According to PET-MAD-S 1.6 (machine-learned potential), a Pt<sub>Zr</sub>[0] center in Zr<sub>4</sub>PtSi [P4/mcc, tetragonal] (24-atom cell, from the pure elements) has a formation energy of -0.35 eV.